DFT results

[DFT (PBEsol)] La2PdCuO6, (11-20)-cut slab, about 8 Å thick, with S for the outermost O: mean nearest-neighbour distance = 2.078 Å, vertical distance between the top and bottom atoms = 9.017 Å, substituent–host nearest-neighbor distance in the film = 2.168 Å